First-principles data

## Ga1 Pt8 (space group I4/mmm), Ni_Pt center (next to 2 Ga and 10 Pt), 1 in every 24 substituted
DFT (PBEsol) results
N(E) within ~0.4 eV of EF: 0.986 states/eV per atom
spin polarisation in the vicinity of the Fermi level: -5.20 %
maximum atom-resolved spin moment: 0.577 Bohr magnetons